{"formula": "Ba₃CuU₂S₉", "sg": "Cm, #8", "xc": "r2SCAN+rVV10", "centre of gravity of the occupied U 5f states with respect to the top of the valence band [eV]": -1.00, "S 3p electron count per atom (filled states)": 4.7, "centre of gravity of the occupied S 3p states with respect to the top of the valence band [eV]": -2.28}
{"formula": "Y4TeSe2S", "sg": "P2/m", "xc": "r2SCAN meta-GGA", "minimum Y–S interatomic distance [angstrom]": 2.76, "minimum Y–Se interatomic distance [angstrom]": 2.79, "minimum Y–Te interatomic distance [angstrom]": 3.04}
{"formula": "BaPd2Au10", "sg": "Fmmm", "xc": "r2SCAN meta-GGA", "heat of formation [eV per atom]": -0.3}
{"formula": "ZnSbAsO₆", "sg": "P3̄1c, #163", "xc": "r2SCAN + spin-orbit coupling", "spin splitting of the valence band [meV]": 0.00, "VB spin-splitting coefficient α [eV Å]": 0.00, "SOC-induced conduction-band spin splitting [meV]": 0.00, "spin-splitting strength α in the conduction band [eV Å]": 0.00}
{"formula": "indium tantalate", "sg": "I4₁md, #109", "xc": "r2SCAN meta-GGA", "Vzz at the In nucleus [×10²¹ V/m²]": 9.46, "asymmetry parameter η of the In EFG tensor": 0.95, "size of the In NMR quadrupolar coupling CQ [MHz]": 177, "highest pure quadrupole resonance frequency of indium [MHz]": 27.2, "Vzz at the Ta nucleus [×10²¹ V/m²]": -15.1, "asymmetry parameter η of the Ta EFG tensor": 0.92}
{"formula": "MnUSe₃", "sg": "Cmcm, #63", "xc": "r2SCAN meta-GGA", "effective mass of electrons along the crystallographic a axis [m_e]": 3.0, "electron effective mass along b [m_e]": 6.1, "electron effective mass along c [m_e]": 8.7}
{"formula": "Er₂YbSe₄", "sg": "Pnma, #62", "xc": "r2SCAN+rVV10", "DOS(EF) [per eV per atom]": 0.36}
{"formula": "CsRbNa2I4", "sg": "P2/m", "xc": "r2SCAN+rVV10", "Bader partial charge averaged over Cs sites [e]": 0.79, "Bader partial charge averaged over Rb sites [e]": 0.82, "Bader partial charge averaged over Na sites [e]": 0.88, "Bader partial charge averaged over I sites [e]": -0.84}